We ran DFT (r2SCAN) on Sr₂PdAg₃Sn₄ in P4̄m2, tetragonal and found that its electronic DOS at the Fermi energy is 0.45 per eV per atom.
We ran r2SCAN+rVV10 on C12H16O5 in P-1 and found that its valence-band separation Ev1 − Ev2 is 0.33 eV.
We ran r2SCAN+rVV10 on C₈H₈B₂F₄ in P2₁/c, monoclinic and found that its electron DOS effective mass is 3.8 m0, its conduction-band effective DOS at 300 K is 1.8e+20 cm^-3, its energy separation to the next conduction band is 0.00 eV, its hole mass is 4.9 m0, its mh* (DOS) is 7.0 m0 and its effective density of states in the valence band at 300 K is 4.6e+20 cm^-3.
When delafossite PrCuO₂ is calculated with hybrid DFT (HSE06) (remark: 4f levels left out), the calculated minimum direct band gap is 3.81 eV.
When PtGeF₆ in C2/m, monoclinic is calculated with r2SCAN+rVV10, the mean Pt Bader volume is 20.6 Å3, the mean Ge Bader volume is 5.5 Å3 and the mean F Bader volume is 12.6 Å3.
When SmRhBi in Pnma is calculated with DFT (r2SCAN), the Vzz(Rh) is 3.39 ×10²¹ V/m², the quadrupole asymmetry parameter for rhodium is 0.74, the Vzz(Bi) is 19.2 ×10²¹ V/m², the quadrupole asymmetry parameter for bismuth is 0.10, the absolute value of eQV_zz/h at the bismuth nucleus is 196 MHz and the highest nuclear quadrupole resonance frequency of bismuth is 32.6 MHz.
When Ti2Pt9Sn in P4/mmm is calculated with DFT (r2SCAN) (remark: metallic, and in good metals electrons carry most of the heat), the ratio of bulk to shear moduli (K/G) is 2.72, the longitudinal acoustic velocity is 4.52 km s⁻¹, the transverse acoustic velocity is 2.24 km s⁻¹, the vm is 2.52 km s⁻¹, the Debye temperature TD is 301 K and the κL,min is 0.81 W/(m K).
We ran DFT (r2SCAN) on Mg2(SO3)(SO4) in P-1 and found that its single-crystal elastic constant C11 is 90.3 GPa, its single-crystal elastic constant C12 is 59.0 GPa, its single-crystal elastic constant C13 is 54.4 GPa, its single-crystal elastic constant C22 is 102 GPa, its single-crystal elastic constant C23 is 61.2 GPa and its single-crystal elastic constant C33 is 158 GPa.
We ran r2SCAN+U on MnGa₂F₆ in C2/c, monoclinic and found that its electron DOS effective mass is 1.4 m0, its conduction-band effective DOS at 300 K is 4e+19 cm^-3, its energy distance to the next-lowest conduction band with the same spin orientation is 0.00 eV, its hole mass is 19 m0, its mh* (DOS) is 20 m0 and its effective density of states in the valence band at 300 K is 2.3e+21 cm^-3.
When Li₃Y₃HfSe₈ in R3̄m, rhombohedral is calculated with DFT (r2SCAN), the average electron effective mass is 0.59 m0.
We ran DFT (r2SCAN) on La2ZrPd9 in P4/mmm and found that its 5d-projected electron count per La site in the occupied bands is 2.2, its band center ε_5d − EF of occupied La states is -3.08 eV, its 4f-projected electron count per La site in the occupied bands is 0.3, its band center ε_4f − EF of occupied La states is -2.63 eV, its 4d-projected electron count per Zr site in the occupied bands is 2.7 and its band center ε_4d − EF of occupied Zr states is -3.28 eV.
When CaW2Si2C in P4/mmm is calculated with DFT (r2SCAN), the average Bader charge of Ca is 1.41 e, the average Bader charge of W is 0.69 e, the average Bader charge of Si is -0.58 e and the average Bader charge of C is -1.62 e.
We ran r2SCAN+rVV10 on Fr5NaBr6 in C2/m and found that its ΔEf is -1.88 eV atom⁻¹.
We ran DFT (r2SCAN) on Ta₃Fe₂Ru in P4/mmm, tetragonal and found that its volume-normalized absorption cross section of a small nanosphere in water (400–700 nm) is 10 μm²/μm³ and its volume-normalized absorption cross section of a small nanosphere in water (700–1350 nm) is 4.3 μm²/μm³.
When MgHfPd in P4/nmm, tetragonal is calculated with DFT (r2SCAN), the 5d-projected electron count per Hf site in the occupied bands is 3.0, the band center ε_5d − EF of occupied Hf states is -1.82 eV, the 4d-projected electron count per Pd site in the occupied bands is 9.4 and the band center ε_4d − EF of occupied Pd states is -3.66 eV.
We ran DFT (r2SCAN) on La₅ON₄ in Immm, orthorhombic (remark: metallic, and in good metals electrons carry most of the heat) and found that its ratio of bulk to shear moduli (K/G) is 1.89, its longitudinal acoustic velocity is 5.67 km s⁻¹, its transverse acoustic velocity is 3.16 km s⁻¹, its vm is 3.52 km s⁻¹, its Debye temperature TD is 397 K and its κL,min is 0.96 W/(m K).
When barium carbodiimide in P3₁21, trigonal is calculated with r2SCAN shifted to the HSE06 gap, the static index of refraction (electronic only) is 1.95, the high-frequency dielectric constant ε∞ is 3.79, the RI at 589 nm is 1.99, the long-wavelength birefringence is 0.048, the 589 nm birefringence is 0.053 and the Vd is 28.
We ran DFT (r2SCAN) on Co₃Cu in R3̄m, rhombohedral and found that its average Bader charge of Co is 0.02 e and its average Bader charge of Cu is -0.05 e.
When TeSe3O in P1 is calculated with r2SCAN+rVV10, the average electron effective mass is 1.80 m0.
When RbTl₂GeS₃ in C2/m, monoclinic is calculated with r2SCAN+rVV10, the ΔEf is -0.71 eV atom⁻¹.
We ran DFT (r2SCAN) on Ti₅CrFe₄ in P4/mmm, tetragonal and found that its real relative permittivity (n² − k²) at 633 nm is 18 and its imaginary part of the dielectric constant at a wavelength of 633 nm is 34.
When Rb₂TlFeCl₆ in R3̄m, rhombohedral is calculated with r2SCAN+U+rVV10 shifted to the HSE06 gap, the calculated E_onset − Eg is 0.01 eV, the direct absorption edge (α = 10 μm⁻¹) is 2.45 eV, the coefficient of direct absorption for 589 nm light is 0.00 per μm and the ideal solar conversion efficiency of a 0.5 micron thick PV cell without phonon-assisted absorption is 16.4 %.
When Ba₂In₂Sn₂As in C2/m, monoclinic is calculated with DFT (r2SCAN), the NN In–As separation is 2.70 Å, the shortest Sn–Sn distance is 2.98 Å and the NN Ba–As separation is 3.18 Å.
We ran DFT (r2SCAN) on Ba₂W₂N₅ in C2/m, monoclinic and found that its 5p-projected electron count per Ba site in the occupied bands is 5.9, its band center ε_5p − EF of occupied Ba states is -14.22 eV, its 5d-projected electron count per W site in the occupied bands is 3.7, its band center ε_5d − EF of occupied W states is -5.47 eV, its 2p-projected electron count per N site in the occupied bands is 4.2 and its band center ε_2p − EF of occupied N states is -4.60 eV.
When EuGdV₂O₈ in I4̄m2, tetragonal is calculated with hybrid DFT (HSE06), the calculated bandgap is 3.46 eV.
We ran hybrid DFT (HSE06) on LaMg₂NbN₄ in Pmn2₁, orthorhombic and found that its calculated bandgap is 3.50 eV.
When Tl₂ZnSnF₆ in R3̄, rhombohedral is calculated with r2SCAN + SOC, the energy separation of the spin-split valence bands is 0.00 meV, the k-linear spin-splitting coefficient of the valence band is 0.00 eV Å, the energy separation of the spin-split conduction bands is 0.00 meV and the conduction band spin splitting parameter αc is 0.00 eV Å.
We ran DFT (r2SCAN) on Ca₃Ag₂Al in P4/mmm, tetragonal and found that its mean Ca Bader volume is 15.1 Å3, its mean Ag Bader volume is 34.4 Å3 and its mean Al Bader volume is 37.4 Å3.
When tetragonal lanthanum carbide in I4/mmm, tetragonal is calculated with DFT (r2SCAN), the interband imaginary permittivity ε″ at 3 eV is 2.2 and the interband imaginary permittivity ε″ at 5 eV is 1.8.
When CuAuSe3 in Pnma is calculated with hybrid DFT (HSE06), the calculated Eg (with SOC) is 0.00 eV.
We ran DFT (r2SCAN) on SnNb₃O₆ in P6₃/mcm, hexagonal and found that its interband imaginary permittivity ε″ at 3 eV is 5.7 and its interband imaginary permittivity ε″ at 5 eV is 7.0.
When V₄AlC₂S in P6̄m2, hexagonal is calculated with DFT (r2SCAN), the interband imaginary permittivity ε″ at 3 eV is 14 and the interband imaginary permittivity ε″ at 5 eV is 14.